Computed values

We ran rVV10 on PtSeBr2 (P21/m) (remark: without LO-TO splitting) and found that its maximum zone-center phonon frequency (no LO-TO splitting) is 234 cm⁻¹. When KAlGe (P-6m2) is calculated with r2SCAN+rVV10, the volume is 28.5 A^3/atom. When K2CoO2F (P-3m1) is calculated with PBEsol, the VRH shear modulus G is 58.87 GPa, the aggregate Young's modulus Y (VRH) is 148.1 GPa, the second-order elastic constant C11 is 186.0 GPa, the second-order elastic constant C12 is 59.05 GPa and the second-order elastic constant C13 is 56.02 GPa. We ran GLLB-SC on SrCa2PbTe4 (P2/m) (remark: doubtful) and found that its conduction-band effective mass is 0.29 m_e.